Formula & Symmetry & Case & Functional & Result \\
\hline
Cr$_{2}$CuAs$_{2}$S$_{4}$ & P3m1 & - & r2SCAN & density ρ 4.46 g/cm3; ΔE vs. competing phases 69 meV per atom; cohesive energy per atom 3.78 eV per atom; DOS at E$_{F}$ 0.30 per eV per atom \\
LiSrAlN2 & P21/c & - & r2SCAN+U ΔSCF, scaled to measurement & estimated E$_{abs}$ (Ce³⁺, lowest 4f→5d) 2.04 eV \\
Zr$_{5}$Ge$_{3}$O$_{16}$ & P-4 & - & PBEsol & K$_{0}$ 218 GPa \\
Ba$_{3}$Te$_{2}$O$_{7}$ & C2/c & - & PBE0 & calculated smallest direct gap 4.28 eV; density ρ 5.96 g/cm3; ΔE vs. competing phases 97 meV per atom \\
Mg2Zn2Te3Se & P-4m2 & Sb on Te's site & the study of a defect (r2SCAN, against HSE06's band edges, with one trapped carrier's self-interaction removed) & defect formation energy for a midgap Fermi level, minimized over the allowed atomic chemical potentials 0.48 eV \\
Tc$_{28}$Ti$_{30}$Ba & P4/mmm & - & r2SCAN & density ρ 7.56 g/cm3; ΔE vs. competing phases 38 meV per atom; cohesive energy per atom 5.86 eV per atom; DOS at E$_{F}$ 0.78 per eV per atom \\
BeZnMgTe$_{3}$ & Cc & - & r2SCAN+rVV10 & mean atomic volume 27.7 Å^3/atom \\
Ba$_{4}$NaB$_{3}$N$_{6}$ & Im-3m & - & an estimate of Ce³⁺'s light (r2SCAN+U ΔSCF and a learned potential's force constants, scaled to measurement) & estimated photon energy of 5d → 4f emission from trivalent cerium 2.40 eV \\